Task: estimate the binary-encounter-Bethe (BEB) theory on Hartree-Fock orbitals with an ωB97M-V threshold result for gaseous GeMe3(CH2Ph) (name: (benzyl)trimethylgermane) (remark: not checked against measurements).
Answer: total cross section for ionization by electron impact at 70 eV 27.2 Å², total cross section for ionization by electron impact at 100 eV 26.3 Å², total cross section for ionization by electron impact at 200 eV 20.6 Å², total cross section for ionization by electron impact at 500 eV 11.9 Å² and total cross section for ionization by electron impact at 1000 eV 7.20 Å²

Task: estimate the binary-encounter-Bethe (BEB) theory on Hartree-Fock orbitals with an ωB97M-V threshold result for gaseous B(OEt) (name: ethoxoboron) (remark: not checked against measurements).
Answer: total cross section for ionization by electron impact at 70 eV 8.23 Å², total cross section for ionization by electron impact at 100 eV 8.12 Å², total cross section for ionization by electron impact at 200 eV 6.56 Å², total cross section for ionization by electron impact at 500 eV 3.91 Å² and total cross section for ionization by electron impact at 1000 eV 2.38 Å²

Q: What does binary-encounter-Bethe (BEB) theory on Hartree-Fock orbitals with an ωB97M-V threshold give for gaseous RuI2 (name: ruthenium diiodide) (remark: not checked against measurements; its ionization threshold is unsure; Hartree-Fock's electronic state may differ from DFT's)?
A: The total cross section for ionization by electron impact at 70 eV is 14.7 Å², the total cross section for ionization by electron impact at 100 eV is 13.6 Å², the total cross section for ionization by electron impact at 200 eV is 10.2 Å², the total cross section for ionization by electron impact at 500 eV is 5.75 Å² and the total cross section for ionization by electron impact at 1000 eV is 3.44 Å².

Task: estimate the binary-encounter-Bethe (BEB) theory on Hartree-Fock orbitals with an ωB97M-V threshold result for gaseous SI2 (name: sulfur diiodide) (remark: not checked against measurements).
Answer: total cross section for ionization by electron impact at 70 eV 13.6 Å², total cross section for ionization by electron impact at 100 eV 12.4 Å², total cross section for ionization by electron impact at 200 eV 9.04 Å², total cross section for ionization by electron impact at 500 eV 4.95 Å² and total cross section for ionization by electron impact at 1000 eV 2.91 Å²

Task: estimate the binary-encounter-Bethe (BEB) theory on Hartree-Fock orbitals with an ωB97M-V threshold result for gaseous CuH(dmap) (name: (1-dimethylamino-2-propoxo)hydridocopper) (remark: not checked against measurements; Hartree-Fock's electronic state may differ from DFT's).
Answer: total cross section for ionization by electron impact at 70 eV 18.2 Å², total cross section for ionization by electron impact at 100 eV 18.3 Å², total cross section for ionization by electron impact at 200 eV 15.4 Å², total cross section for ionization by electron impact at 500 eV 9.63 Å² and total cross section for ionization by electron impact at 1000 eV 6.01 Å²

Q: What does binary-encounter-Bethe (BEB) theory on Hartree-Fock orbitals with an ωB97M-V threshold give for gaseous CHFI (name: fluoroiodomethyl radical) (remark: not checked against measurements)?
A: The total cross section for ionization by electron impact at 70 eV is 7.83 Å², the total cross section for ionization by electron impact at 100 eV is 7.53 Å², the total cross section for ionization by electron impact at 200 eV is 5.92 Å², the total cross section for ionization by electron impact at 500 eV is 3.48 Å² and the total cross section for ionization by electron impact at 1000 eV is 2.11 Å².

Task: estimate the binary-encounter-Bethe (BEB) theory on Hartree-Fock orbitals with an ωB97M-V threshold result for gaseous GeBrI2 (name: bromodiiodogermyl radical) (remark: not checked against measurements).
Answer: total cross section for ionization by electron impact at 70 eV 17.0 Å², total cross section for ionization by electron impact at 100 eV 15.5 Å², total cross section for ionization by electron impact at 200 eV 11.3 Å², total cross section for ionization by electron impact at 500 eV 6.17 Å² and total cross section for ionization by electron impact at 1000 eV 3.63 Å²

Q: What does binary-encounter-Bethe (BEB) theory on Hartree-Fock orbitals with an ωB97M-V threshold give for gaseous pyrrolidine (remark: not checked against measurements)?
A: The total cross section for ionization by electron impact at 70 eV is 12.4 Å², the total cross section for ionization by electron impact at 100 eV is 12.1 Å², the total cross section for ionization by electron impact at 200 eV is 9.72 Å², the total cross section for ionization by electron impact at 500 eV is 5.72 Å² and the total cross section for ionization by electron impact at 1000 eV is 3.47 Å².

Task: estimate the binary-encounter-Bethe (BEB) theory on Hartree-Fock orbitals with an ωB97M-V threshold result for gaseous MnBr(CO)3 (name: bromotricarbonylmanganese) (remark: not checked against measurements; its ionization threshold is unsure; Hartree-Fock's electronic state may differ from DFT's).
Answer: total cross section for ionization by electron impact at 70 eV 13.6 Å², total cross section for ionization by electron impact at 100 eV 13.8 Å², total cross section for ionization by electron impact at 200 eV 11.9 Å², total cross section for ionization by electron impact at 500 eV 7.48 Å² and total cross section for ionization by electron impact at 1000 eV 4.67 Å²

Q: What does binary-encounter-Bethe (BEB) theory on Hartree-Fock orbitals with an ωB97M-V threshold give for gaseous SnMe(OH) (name: hydroxo(methyl)tin) (remark: not checked against measurements)?
A: The total cross section for ionization by electron impact at 70 eV is 8.91 Å², the total cross section for ionization by electron impact at 100 eV is 8.52 Å², the total cross section for ionization by electron impact at 200 eV is 6.62 Å², the total cross section for ionization by electron impact at 500 eV is 3.83 Å² and the total cross section for ionization by electron impact at 1000 eV is 2.31 Å².

Task: estimate the binary-encounter-Bethe (BEB) theory on Hartree-Fock orbitals with an ωB97M-V threshold result for gaseous AlMe2(NHtBu) (name: (tert-butylamido)dimethylaluminium) (remark: not checked against measurements).
Answer: total cross section for ionization by electron impact at 70 eV 21.8 Å², total cross section for ionization by electron impact at 100 eV 21.1 Å², total cross section for ionization by electron impact at 200 eV 16.6 Å², total cross section for ionization by electron impact at 500 eV 9.63 Å² and total cross section for ionization by electron impact at 1000 eV 5.81 Å²

Q: What does binary-encounter-Bethe (BEB) theory on Hartree-Fock orbitals with an ωB97M-V threshold give for gaseous Cu(OH)(dmap) (name: (1-dimethylamino-2-propoxo)(hydroxo)copper) (remark: not checked against measurements; Hartree-Fock's electronic state may differ from DFT's)?
A: The total cross section for ionization by electron impact at 70 eV is 19.5 Å², the total cross section for ionization by electron impact at 100 eV is 19.8 Å², the total cross section for ionization by electron impact at 200 eV is 16.9 Å², the total cross section for ionization by electron impact at 500 eV is 10.6 Å² and the total cross section for ionization by electron impact at 1000 eV is 6.62 Å².

Q: What does binary-encounter-Bethe (BEB) theory on Hartree-Fock orbitals with an ωB97M-V threshold give for gaseous InCl2(NEtMe) (name: dichloro(ethylmethylamido)indium) (remark: not checked against measurements)?
A: The total cross section for ionization by electron impact at 70 eV is 19.6 Å², the total cross section for ionization by electron impact at 100 eV is 19.2 Å², the total cross section for ionization by electron impact at 200 eV is 15.4 Å², the total cross section for ionization by electron impact at 500 eV is 9.19 Å² and the total cross section for ionization by electron impact at 1000 eV is 5.62 Å².

Q: What does binary-encounter-Bethe (BEB) theory on Hartree-Fock orbitals with an ωB97M-V threshold give for gaseous V(vinyl)Cl3 (name: trichloro(vinyl)vanadium) (remark: not checked against measurements; its ionization threshold is unsure; Hartree-Fock's electronic state may differ from DFT's)?
A: The total cross section for ionization by electron impact at 70 eV is 16.2 Å², the total cross section for ionization by electron impact at 100 eV is 15.8 Å², the total cross section for ionization by electron impact at 200 eV is 12.6 Å², the total cross section for ionization by electron impact at 500 eV is 7.42 Å² and the total cross section for ionization by electron impact at 1000 eV is 4.51 Å².

Task: estimate the binary-encounter-Bethe (BEB) theory on Hartree-Fock orbitals with an ωB97M-V threshold result for gaseous SiF2(NCO) (name: difluoro(isocyanato)silicon) (remark: not checked against measurements).
Answer: total cross section for ionization by electron impact at 70 eV 7.53 Å², total cross section for ionization by electron impact at 100 eV 7.90 Å², total cross section for ionization by electron impact at 200 eV 6.99 Å², total cross section for ionization by electron impact at 500 eV 4.48 Å² and total cross section for ionization by electron impact at 1000 eV 2.82 Å²

Task: estimate the binary-encounter-Bethe (BEB) theory on Hartree-Fock orbitals with an ωB97M-V threshold result for gaseous Zr(allyl)Cl3 (name: (allyl)trichlorozirconium) (remark: not checked against measurements; Hartree-Fock's electronic state may differ from DFT's).
Answer: total cross section for ionization by electron impact at 70 eV 19.6 Å², total cross section for ionization by electron impact at 100 eV 19.0 Å², total cross section for ionization by electron impact at 200 eV 14.9 Å², total cross section for ionization by electron impact at 500 eV 8.68 Å² and total cross section for ionization by electron impact at 1000 eV 5.24 Å²